Simulation summary

At the DFT-LDA level, NbTaS2Se2 (C2/m) (remark: doubtful: it includes the strain energy of another functional's geometry) shows a formation enthalpy of -1.05 eV/atom.

According to GGA-PBEsol, a sheet of MgCl2 has a theoretical minimum vertical band gap of 6.044 eV.

At the vdW-DF3-opt1 level, Al4GaP5 (I-4) (remark: doubtful) shows a me* of 0.33 m0.

According to r2SCAN+D3(BJ), Sb4TeSe3Cl4 (P3m1) (-0.8% biaxial strain in the (0001) plane) (remark: doubtful: two programs disagree under rVV10) has a mh* (harmonic average over directions) of 1.216 m0.